r2SCAN meta-GGA run on ZrMnSi (#62) finished: E_form = -0.8 eV atom⁻¹
r2SCAN meta-GGA run on IrAg2Sn8 (#2) finished: E_form = 0.1 eV atom⁻¹